We ran DFT (PBEsol) on iron substituting for copper (Fe<sub>Cu</sub>) in GeCu<sub>2</sub>O<sub>4</sub> in C2/c (1 in 8) (remark: doubtful: it relaxed to a cell whose proportions differ from the given one's by over 8%) and found that its net spin magnetic moment per cell is 3.924 μB and its max. atomic spin moment m<sub>s</sub> is 3.680 μB. When neutral interstitial antimony (Sb<sub>i</sub>) in KSnSb in P6<sub>3</sub>mc (24-atom cell) is calculated with r²SCAN0 (remark: doubtful), the net spin magnetic moment per cell is 0.500 μB and the max. atomic spin moment m<sub>s</sub> is 0.142 μB. We ran DFT (PBEsol) on a neutral missing selenium atom (V<sub>Se</sub>) (next to 2 Mg, 3 Na and 1 Zr) in Na<sub>2</sub>MgZrSe<sub>4</sub> in P2/m (32-atom cell) (remark: doubtful) and found that its net spin magnetic moment per cell is 0.169 μB and its max. atomic spin moment m<sub>s</sub> is 0.045 μB. When Hg substituting for Al in chalcopyrite AgAlS2 in I-42d (1 in 8) is calculated with r2SCAN meta-GGA, the net spin magnetic moment per cell is 0.930 μB and the max. atomic spin moment m<sub>s</sub> is 0.074 μB. When a neutral Rb vacancy (10-fold site) in Rb5CoTeO2 in P4/mmm (36-atom cell) is calculated with TASK, the net spin magnetic moment per cell is 9 μB and the max. atomic spin moment m<sub>s</sub> is 2.118 μB. When Ca substituting for K (10-fold site) in K5PdO2Br in P4/mmm (1 in 20) is calculated with r²SCAN+rVV10 (remark: doubtful: the moment doesn't fit the electron count, so bands are partly filled on this k-mesh), the net spin magnetic moment per cell is 0.782 μB and the max. atomic spin moment m<sub>s</sub> is 0.009 μB. When manganese substituting for silicon (Mn<sub>Si</sub>) in Cu<sub>2</sub>HgSiS<sub>4</sub> in Pmn2<sub>1</sub> (1 in 4) is calculated with HSE12s, the net spin magnetic moment per cell is 3 μB. When tellurium substituting for bromine (Te<sub>Br</sub>) in HPbSeBr in C2/m (1 in 6) is calculated with rVV10, the net spin magnetic moment per cell is 0.914 μB and the max. atomic spin moment m<sub>s</sub> is 0.312 μB. We ran N12 on scandium substituting for zinc (Sc<sub>Zn</sub>) in ZnWO<sub>4</sub> in P2/c (1 in 4) and found that its net spin magnetic moment per cell is 0.984 μB and its max. atomic spin moment m<sub>s</sub> is 0.442 μB. We ran r2SCAN meta-GGA on vanadium substituting for titanium in tetragonal PbTiO<sub>3</sub> in P4mm (8.33% V) and found that its net spin magnetic moment per cell is 1 μB. When a neutral Mn vacancy in Mg3MnO4 in Cmmm (32-atom cell) is calculated with DFT (PBEsol), the net spin magnetic moment per cell is 4.996 μB and the max. atomic spin moment m<sub>s</sub> is 4.096 μB. When F substituting for O (site 2 of 2) in TaV2MoO6 in P1 (1 in 18) is calculated with SOGGA (remark: doubtful), the net spin magnetic moment per cell is 8.01 μB and the max. atomic spin moment m<sub>s</sub> is 2.102 μB. We ran r²SCAN+D3(BJ)-ATM on phosphorus substituting for oxygen (P<sub>O</sub>) in hexagonal HgO (1 in 12) and found that its net spin magnetic moment per cell is 1 μB and its max. atomic spin moment m<sub>s</sub> is 0.365 μB. When iron substituting for chromium (Fe<sub>Cr</sub>) in Hf<sub>2</sub>CrN<sub>3</sub> in P-3m1 (1 in 8) is calculated with HSE06 hybrid DFT, the net spin magnetic moment per cell is 19.16 μB and the max. atomic spin moment m<sub>s</sub> is 3.237 μB. When titanium substituting for indium (Ti<sub>In</sub>) in In<sub>2</sub>Si<sub>2</sub>O<sub>7</sub> in C2/m (1 in 8) is calculated with r²SCAN+D3(BJ), the net spin magnetic moment per cell is 1 μB and the max. atomic spin moment m<sub>s</sub> is 0.761 μB. We ran r²SCAN+D3(BJ) on a neutral missing bromine atom (V<sub>Br</sub>) (5-fold site) in KSnFBr<sub>2</sub> in P2<sub>1</sub>/m (30-atom cell) and found that its net spin magnetic moment per cell is 1 μB and its max. atomic spin moment m<sub>s</sub> is 0.085 μB. When a neutral missing iodine atom (V<sub>I</sub>) (site 2 of 2) in GaI<sub>2</sub> in C2 (48-atom cell) is calculated with DFT (PBEsol), the net spin magnetic moment per cell is 1 μB and the max. atomic spin moment m<sub>s</sub> is 0.264 μB. When a neutral missing francium atom (V<sub>Fr</sub>) in FrMnBr<sub>3</sub> in P6<sub>3</sub>/mmc (30-atom cell) is calculated with DFT (PBEsol) (remark: not the ground state), the net spin magnetic moment per cell is 29 μB and the max. atomic spin moment m<sub>s</sub> is 4.331 μB. We ran DFT-LDA on neutral antisite selenium on the antimony sublattice (Se<sub>Sb</sub>) (5-fold site) in KSb<sub>2</sub>Se<sub>4</sub> in P-1 (28-atom cell) and found that its net spin magnetic moment per cell is 0.956 μB and its max. atomic spin moment m<sub>s</sub> is 0.218 μB. We ran DFT-LDA on neutral antisite aluminum on the phosphorus sublattice (Al<sub>P</sub>) (site 2 of 4) in ordered Ga<sub>0.2</sub>Al<sub>0.8</sub>P<sub>0.8</sub>As<sub>0.2</sub> in Cm (30-atom cell) (remark: doubtful: the moment doesn't fit the electron count, so bands are partly filled on this k-mesh) and found that its net spin magnetic moment per cell is 0.778 μB and its max. atomic spin moment m<sub>s</sub> is 0.078 μB. We ran r2SCAN meta-GGA on a neutral missing selenium atom (V<sub>Se</sub>) in FeTeSe in P2/m (24-atom cell) (remark: doubtful: the moment doesn't fit the electron count, so bands are partly filled on this k-mesh) and found that its net spin magnetic moment per cell is 4.103 μB and its max. atomic spin moment m<sub>s</sub> is 2.492 μB. When Ta substituting for Zr in ZrBr2I2 in P-1 (1 in 6) is calculated with DFT-LDA, the net spin magnetic moment per cell is 1 μB and the max. atomic spin moment m<sub>s</sub> is 0.595 μB. When cobalt substituting for platinum (Co<sub>Pt</sub>) in FePtSb<sub>6</sub> in C2/m (1 in 4) is calculated with MS1, the net spin magnetic moment per cell is 0.964 μB and the max. atomic spin moment m<sub>s</sub> is 1.128 μB. We ran r2SCAN meta-GGA on vanadium substituting for zinc (site 1 of 3) in Cd<sub>3</sub>HgZn<sub>3</sub>Te<sub>7</sub> in R3m (1 in 9) and found that its net spin magnetic moment per cell is 3 μB and its max. atomic spin moment m<sub>s</sub> is 2.667 μB. When neutral antisite manganese on the tin sublattice (Mn<sub>Sn</sub>) in ZnMn<sub>2</sub>SnO<sub>6</sub> in R3 (40-atom cell) is calculated with r2SCAN meta-GGA, the net spin magnetic moment per cell is 35 μB and the max. atomic spin moment m<sub>s</sub> is 4.149 μB. When a neutral missing cesium atom (V<sub>Cs</sub>) in CsLaSTe in R3m (28-atom cell) is calculated with DFT (PBEsol) (remark: doubtful), the net spin magnetic moment per cell is 0.317 μB and the max. atomic spin moment m<sub>s</sub> is 0.037 μB. When a neutral missing arsenic atom (V<sub>As</sub>) (site 3 of 3) in In<sub>5</sub>Ga<sub>2</sub>P<sub>4</sub>As<sub>3</sub> in Cm (42-atom cell) is calculated with DFT-LDA (remark: doubtful: the moment doesn't fit the electron count, so bands are partly filled on this k-mesh), the net spin magnetic moment per cell is 0.552 μB and the max. atomic spin moment m<sub>s</sub> is 0.111 μB. When titanium substituting for vanadium (Ti<sub>V</sub>) in HfV<sub>2</sub>WO<sub>10</sub> in P4 (1 in 4) is calculated with mTASK, the net spin magnetic moment per cell is 1 μB and the max. atomic spin moment m<sub>s</sub> is 0.308 μB. When gallium substituting for tin (Ga<sub>Sn</sub>) in Fe<sub>2</sub>MnSnN in P4/mmm (12.5% Ga) is calculated with DFT (PBEsol) (remark: doubtful: a reported test of magnetic order or of stability may not show what is said of it), the net spin magnetic moment per cell is 19.63 μB and the max. atomic spin moment m<sub>s</sub> is 1.327 μB. We ran rVV10 on neutral interstitial boron (B<sub>i</sub>) in VB<sub>2</sub>F<sub>8</sub> in C2/m (33-atom cell) and found that its net spin magnetic moment per cell is 10 μB and its max. atomic spin moment m<sub>s</sub> is 2.466 μB. We ran r²SCAN+SOC on rhenium substituting for zinc (Re<sub>Zn</sub>) in cubic ZnS (25% Re) (remark: doubtful: the moment doesn't fit the electron count, so bands are partly filled on this k-mesh) and found that its net spin magnetic moment per cell is 0.749 μB, its max. atomic spin moment m<sub>s</sub> is 0.463 μB and its magnitude of the largest atomic orbital magnetic moment is 0.072 μB. When fluorine substituting for oxygen (F<sub>O</sub>) (site 4 of 5) in Li<sub>2</sub>UMo<sub>2</sub>O<sub>10</sub> in P-1 (10% F) is calculated with DFT (PBEsol), the net spin magnetic moment per cell is 1 μB and the max. atomic spin moment m<sub>s</sub> is 0.305 μB.